Calculations on the (010) surface of ordered Hf₀.₅Zr₁.₅S₃ (space group C2/m) (21.3 Å thick layer) with PBEsol yield a surface energy of 0.75 J/m².
With MS-B86bl, we obtain for the (101) surface of Mg₄AlSn (space group P4/mmm) (3.9 Å thick layer) a calculated band gap Eg of 0.00 eV.
With PET-OMat-S (machine-learned potential), we obtain for Ru₂Co₈In₅Ga (space group I4/mmm) an average volume per atom of 14.3 Å³/atom.
Calculations on a (001)-oriented film of Rh₂Ni₃ (~13 Å slab cut parallel to the {110} planes of the cubic parent structure) with r2SCAN yield a calculated band gap Eg of 0.00 eV.
Calculations on Li2B4O7 (space group I41cd) with HSE06 yield a cell parameter a of 9.467 Å and a cell parameter along the c axis of 10.74 Å. Experiment gives it a = 9.47 Å.
Calculations on the point defect K_Ba (site 1 of 2) in Ba₃LaTe₄ (space group Cmmm) (1 in every 12 substituted) with HSE06 yield a substitution energy E_sub of 0.67 eV.
Calculations on the point defect S_N in Ba₄N₂FBr (space group R3̄m) (1 in every 8 substituted) with r2SCAN+D3(BJ) yield a calculated largest Eg near the Fermi energy of 0.987 eV and a calculated energy gap between occupied and unoccupied states of 0.000 eV.
With PBEsol, we obtain for the point defect Va_Rb⁰ in RbGeF₂Cl (space group P2₁/m) (relative to the pure elements, supercell of 40 atoms) a formation enthalpy of 4.38 eV.
Calculations on the (110) surface of B2 ThSe (20.4 Å thick layer) with PBEsol yield a surface energy of 1.18 J/m².
Calculations on a neutral As-on-In antisite in InGaAsSb (space group I212121) (32-atom cell) with PBEsol yield a calculated energy gap between occupied and unoccupied states of 0.000 eV.
With vdW-DF-C09, we obtain for the (110) surface of ScHfIrPd (space group F4̄3m) (6.9 Å thick layer) (remark: doubtful: it includes the strain energy of another functional's geometry) a surface energy of 1.94 J/m².
With HSE06, we obtain for Hf2Ta2CN3 (space group P-3m1) an electronic density of states near the Fermi level (within about 0.2 eV) of 0.250 states/eV per atom.
With HSE06, we obtain for the (100) surface of BaMnIrAs2 (space group I-4m2) (3.9 Å film) (remark: not the ground state; doubtful) a workfunction of 3.94 eV.
Calculations on the (110) surface of Fe₅Pt₃PdNi (space group P4mm) (7.5 Å thick layer) with r2SCAN yield a magnetic moment per atom of 1.82 μB per atom.
With r2SCAN, we obtain for the point defect Mn_Co (12-fold site) in YCo₉Si₂ (space group I4₁/amd) (1 in every 18 substituted) an electronic density of states near the Fermi level (within about 0.4 eV) of 0.893 states/eV per atom, a degree of spin polarisation around EF of -52.78 %, a total magnetic moment per cell of 24.37 μ_B and a largest atomic spin magnetic moment of 3.153 μ_B.
With LDA, we obtain for the point defect Va_O⁰ (site 1 of 3) in CaFeTaO₅ (space group C2/c) (32-atom simulation cell) a total magnetic moment per cell of 0.065 μ_B and a largest atomic spin magnetic moment of 3.535 μ_B.
With rev-vdW-DF2, we obtain for NaOsOCl4 (space group C2/m) (remark: doubtful) a degree of spin polarisation around EF of -23.18 % and a largest atomic spin magnetic moment of 0.399 μ_B.
Calculations on Sr₂Pt₂InSn₃ (space group P1) with PBEsol yield a cell parameter a of 4.429 Å, a b of 6.144 Å, a cell parameter along the c axis of 7.621 Å, a crystal density of 8.895 g/cc, an average nearest-neighbor distance ⟨dNN⟩ of 2.868 Å and an In–neighbour distance averaged over the 3 closest atoms of 2.810 Å.
Calculations on Mg₄NbPd₅ (space group P4/mmm) with r2SCAN+rVV10 yield an electronic density of states near the Fermi level (within about 0.2 eV) of 0.392 states/eV per atom.
Calculations on Sb substituting for Sn in Ti3Sn (space group Pm-3m) (1 in 8) with r2SCAN+SOC yield a substitution energy E_sub of -0.35 eV.
Calculations on a (101̄1)-oriented film of RuRh (film thickness ca. 9 Å, Miller–Bravais indices {20-21} in the underlying hexagonal lattice) with HSE06 yield an electronic density of states near the Fermi level (within about 0.2 eV) of 0.904 states/eV per atom.
With PBEsol, we obtain for the point defect Va_Hf⁰ (4-fold site) in Hf₅Pt₃ (space group I4/mcm) (supercell of 32 atoms, under hafnium-rich conditions) a formation enthalpy of 1.67 eV.
With r2SCAN, we obtain for SrPtGa2Si (space group Fmm2) an average volume per atom of 19.8 Å³/atom.
With BEEF-vdW, we obtain for the point defect La_Ba in BaCu (space group R3̄m) (1 in every 14 substituted) (remark: doubtful: it includes the strain energy of another functional's geometry) a substitution energy E_sub of 0.30 eV.
With r2SCAN, we obtain for the (101̄0) surface of Ta₂Fe₃Ga (space group P6₃/mmc) (4.2 Å thick layer) an average nearest-neighbor distance ⟨dNN⟩ of 2.453 Å, a film thickness (nucleus to nucleus) of 3.394 Å and a shortest interatomic contact of 2.262 Å.
With r2SCAN+D3(BJ)-ATM, we obtain for the point defect Ge_Se in stannite-type Cu₂ZnSnSe₄ (12.5% Ge substitution) a calculated energy gap between occupied and unoccupied states of 0.000 eV.
With BLYP, we obtain for the (11-20) surface of YPd2Si (space group P63/mmc) (10.6 Å film) an electronic density of states near the Fermi level (within about 0.2 eV) of 0.601 states/eV per atom.
Calculations on the (001) surface of VMo₄ (space group C2/m) (10.7 Å thick layer) with r2SCAN yield a workfunction of 3.87 eV.
Calculations on the point defect Lu_La in La₂Ir₄CuP₃ (space group P4̄m2) (1 in every 6 substituted) with HSE06 yield an electronic density of states near the Fermi level (within about 0.4 eV) of 0.238 states/eV per atom.
Calculations on the point defect Li_Al in CsCl-type RuAl (1 in every 16 substituted) with MS-B86bl (remark: doubtful: it includes the strain energy of another functional's geometry) yield a substitution energy E_sub of 2.80 eV.
With HSE06+D3(BJ), we obtain for the point defect Taᵢ⁰ in TaNb₂MoS₈ (space group Cm) (relative to the pure elements, supercell of 24 atoms) (remark: doubtful: it includes the strain energy of another functional's geometry) a formation enthalpy of -3.13 eV.
Calculations on the point defect Va_H⁰ in Ba₄N₂HBr (space group R3̄m) (32-atom simulation cell) with HSE06 yield an avg. 1NN radial relaxation around the defect (+ outward, − inward) of 0.040 Å and a maximum atomic displacement in the host lattice of 0.042 Å.